Calculated properties

formula & case & functional & remark & ¹⁷O quadrupolar coupling constant C_Q [MHz] \\
\hline
amorphous InGaZnO$_4$ quenched at 3 K/ps & O atom (bonded to 1 In and 2 Ga at 1.87 to 2.23 Å), no defects, quench #7 & LAK on r2SCAN geometries & such values missed their lab check; a learned potential made the glass & 5.92 \\